{"compound": "V3PdC", "space_group": "C2/m", "method": "r2SCAN meta-GGA", "Fermi-level DOS projected onto V 3d orbitals (per eV per V atom)": 1.08, "Fermi-level DOS projected onto Pd 4d orbitals (per eV per Pd atom)": 0.25, "Fermi-level DOS projected onto C 2p orbitals (per eV per C atom)": 0.054}